[transition-state theory on rev-vdW-DF2//r2SCAN+rVV10] bare Ru(0001), reaction MoO2Cl2 → MoO2Cl* + Cl* at a full inhibitor layer of ethanol (bound by EtOH → C2H5O* + ½ H2; 5.7 per nm²), less one molecule per cell,, 1.57 nm² cell, gas at 10 Pa (remark: not checked against measurements; from a constrained structure, not a true saddle; the adsorbed precursor is ionized, so this holds only at about one per cell; the inhibitors move aside, over an unknown barrier; the top may be a constrained point on the way into the layer; with estimated vibrations): log10 of the surface reaction rate constant relative to the adsorbed state, k in s⁻¹, T = 400 °C = 9.0
[LDA on r2SCAN+rVV10 geometries] freestanding (001)-oriented tetragonal Hf0.5Zr0.5O2 (P42/nmc) thin film with a thickness of 8 cation layers, indexed on a 3.6 × 3.6 × 5.2 Å cell, Hf and Zr in alternate planes, in-plane lattice relaxed, with areas as cut, bare (remark: not checked against measurements; the film left that phase as it relaxed, and what it became depends on the search): slab energy in excess of the bulk crystal divided by the total area of both surfaces = 1.196 J/m^2, E_rel (reference: bulk monoclinic P21/c) = 323.7 meV per cation, magnitude of the vacuum-level step across the film = 0.01 eV
[RPBE on r2SCAN+rVV10 geometries] zero-bias MIM junction of FE Hf0.5Zr0.5O2(111) (Pca2_1) with Ru(0001) on both sides, 6 cation planes thick, ordered alloy, hcp Ru strained to fit the film, abrupt single-domain model, polarization counted from cubic fluorite, polarized from bottom to top, with one added O atom in the bottom electrode, one per 45 Å², neutral cell (remark: not checked against measurements): formation energy of the added O (relative to O2 at 0 K, uncorrected) = 0.77 eV
[HSE06 ΔSCF on r2SCAN+rVV10 geometries] hydroxylated monoclinic ZrO2(-111), with 4.5 bridging OH per nm², Hf atom (in Cl3Hf; bonded to 3 Cl, and to 3 O of the surface) of the adsorbed product of the step O-H* + HfCl4 → O-HfCl3* + HCl, coverage 0.75 per nm² (remark: not checked against measurements; the product may have lower forms; less sure for a transition metal in a compound): EB(Hf 4f7/2) − EB(Hf 4f7/2 of Hf bonded to 4 Cl in gas-phase HfCl4) = -2.89 eV
[r2SCAN+rVV10] HF/Si(111):F, with each top-layer Si bonded to a single F, coverage 0.87 per nm², intact (remark: an idealized termination; some Bader basins are ill defined): sum of the net atomic Bader charges over the adsorbate = -0.01 e
[r2SCAN+rVV10] porous carbon-doped oxide (SiCOH) with a methyl-to-silicon ratio of 2:3 (Si27C18O45H54 supercell), reaction Si-O + H2O → Si-OH + H-O of one molecule with one Si-O bond, at one 1.62 Å bond picked as typical, with the attacked Si bonded to 3 O and 1 C, and the leaving O to 2 Si at an angle of 141° to the bond, in the product (remark: the glass is a bond-switching model): r(Si_attacked–O_leaving) = 3.31 Å, Si···O separation of the attacked centre and the guest molecule's O = 1.65 Å, separation between the incoming molecule's O and the transferred H = 1.79 Å, distance between the leaving O and the transferred H = 0.98 Å
[r2SCAN+rVV10] bare molybdenum(110), reaction [C6H5N]H* + SiH3(NiPr2) → [C6H5N]SiH3* + HNiPr2 (SiH3(NiPr2) = (diisopropylamino)silane) at a full inhibitor layer of aniline (bound by aniline → C6H6N* + ½ H2; 2.6 per nm²), 1.54 nm² cell (remark: not checked against measurements): energy of the adsorbed products relative to the separated reactants = -0.49 eV, energy of the separated products relative to the separated reactants = 0.12 eV
[r2SCAN with a full core hole] amorphous mixed oxide of indium, gallium and zinc in the atomic proportions 10:1:1, O atom (neighbours In at 2.17 Å (which has 6 O), In at 2.18 Å (5 O), In at 2.33 Å (7 O), In at 2.59 Å (6 O)), defect-free, quenched sample 2, 1 eV broadening, energy scale calibrated to ZnO's measured peak (remark: such values missed their lab check; a learned potential made the glass): onset energy of the oxygen K-edge NEXAFS spectrum at the 0.25 Mb level = 530.89 eV, E_centroid (O K-edge XAS, 528–548 eV) = 537.93 eV, E_peak (O K-edge XAS, peak 1 of 3) = 532.6 eV, E_peak (O K-edge XAS, 2nd of 3 peaks) = 536.7 eV, energy of the 3rd of 3 peaks in the O K-edge XAS spectrum = 540.6 eV